Computed values

compound  system  functional  isotropic component of the boron-11 hyperfine interaction [MHz]  b(¹¹B) (A∥ = a + 2b) [MHz]  ¹¹B nuclear quadrupole coupling eQV_zz/h [MHz]  net spin within the atom's Voronoi cell [electrons]
zinc-blende BN  Fe substitutional on B, charge -1, spin 2, about D2d symmetry, nucleus: B with 4 N at 1.56 to 1.57 Å, 3.61 Å from the atom with the most spin, mean of 6 alike  DD-PBE0 on HSE06 geometries  -0.06  0.53  -0.17  0.000